Computed values

OH-terminated α-cristobalite SiO2(101) with 4.9 OH nm⁻² as single silanols, reaction Zn-O-H* + Ti(OMe)4 → Zn-O-Ti(OMe)3* + MeOH (next cycle's ligand exchange; following O-H* + ZnMe2 → O-ZnMe* + CH4 and then O-ZnMe* + H2O → O-Zn(OH)* + CH4; the grafted Zn is bonded to one O and one OH of the surface), lateral cell size 1.63 nm²
functional: RPBE//r2SCAN+rVV10
remark: r2SCAN+rVV10 missed its lab check on barriers
intrinsic activation energy (adsorbed state to transition state): 0.70 eV
E_TS relative to the separated reactants: 0.38 eV
reverse barrier from the adsorbed products: 0.48 eV
overall ΔE‡ including the desorption step (greatest rise from any state to any that follows it): 0.70 eV